Computed values

1. KAuCl2 (No. 12): HSE atomic volume 39 Å3/atom
2. SrPd4Bi2 (No. 136), (100) surface, d_slab = 12.3 Å: r2SCAN+SOC work function φ 3.3 eV
3. LiFeTi2O6 (R3), Cd substituting for Li, 1 in 4: r²SCAN (remark: not the ground state) unit-cell edge length a 5.075 angstrom, lattice parameter c 13.90 angstrom, average distance from the dopant site to its 6 nearest neighbors 2.261 angstrom, relative change in mean atomic volume 2.931 %
4. HoTiGe (No. 129), (001) surface, d_slab = 7.6 Å: GGA-PBEsol average DOS within approximately ±0.2 eV of the Fermi level 2.199 states/eV per atom, spin polarization ratio near the Fermi energy -64.18 %, largest on-site spin moment 3.591 Bohr magnetons
5. Y2GaAu (Amm2): HSE average DOS within approximately ±0.4 eV of the Fermi level 0.518 states/eV per atom
6. ordered Hf0.5Zr0.5B2 (No. 191): MACE-MPA-0 (machine-learned potential) atomic volume 10 Å3/atom
7. Y3VPd12 (No. 123), neutral Pd-site vacancy (site 1 of 5), 32 atoms per supercell, pure elements as reference: r²SCAN energy of formation 1.7 eV
8. LaAgCdP2 (No. 156): HSE calculated largest gap near EF 1.173 eV, calculated highest occupied to lowest unoccupied eigenvalue gap 1.173 eV